Crystal, Case, Functional, Remark, Result
amorphous TiO2 with 4.1 OH per nm², "MoCl5 adsorbed on a full inhibitor layer of butanethiol (bound by BuSH + OH* → C4H9S* + H2O; 2.7 per nm²), 1.46 nm² cell", r2SCAN+rVV10, one patch of a glass that a learned potential made, "nearest-neighbour distance from the molecule's Cl to surface Ti 2.45 angstrom; d(Mo_mol···S_inh), shortest 2.43 angstrom; z(Mo, precursor) − z(top heavy atom, undisturbed layer) -1.0 angstrom; net molecular charge in the adsorbed state (Bader partitioning) -0.33 e"
m-HfO2, "interstitial H, charge 0, spin 1/2, about C1 symmetry, nucleus: O with 3 Hf at 2.04 to 2.14 Å and 1 H at 2.20 Å, 2.2 Å from the atom with the most spin", PBEsol on HSE06 geometries, this charge is never the stable one, isotropic ¹⁷O hyperfine constant A_iso -14.4 MHz; anisotropic ¹⁷O hyperfine coupling constant b (A∥ = a + 2b) -11.0 MHz; Voronoi spin population of the atom 0.069 electrons
amorphous Si3N4 with surface densities of 4.3 NH2 and 4.3 NH per nm², "reaction N-H* + Ru(EtCp)2 → N-Ru(EtCp)* + EtCpH (Ru(EtCp)2 = bis(ethylcyclopentadienyl)ruthenium) at a full inhibitor layer of HCOOH (bound by HCOOH + NH2* → CHO2* + NH3; 4.3 per nm²), in-plane cell area 1.16 nm²", HSE06-D3(BJ)//r2SCAN+rVV10, not checked against measurements; its edge-sharing tetrahedra may be unusually reactive; one patch of a glass that a learned potential made; the slab has a lower form, "transition-state energy referenced to the reactants at infinite separation 2.09 eV; activation energy from the adsorbed state 3.26 eV; shift of the transition-state energy by the inhibitor, inhibited less uninhibited surface, each at its best site 0.41 eV; ΔE_rxn (separated reactants → adsorbed products) 0.99 eV; net reaction energy with reactants and products at infinite separation 2.24 eV"
low quartz (SiO2), "As-Mg pair (As_Si–Mg_Si), charge 0, spin 1/2, about C1 symmetry, nucleus: Mg with 4 O at 1.81 to 1.92 Å, part of the defect, 1.9 Å from the atom with the most spin", HSE06, "HSE06, which gave the structure, may spread the hole too far; the isotropic part lacks core polarization", magnesium-25 hyperfine interaction along the principal axis of weakest coupling 4.29 MHz; principal value of A(²⁵Mg) with the second-largest magnitude 4.57 MHz; largest-magnitude ²⁵Mg A-tensor eigenvalue 4.91 MHz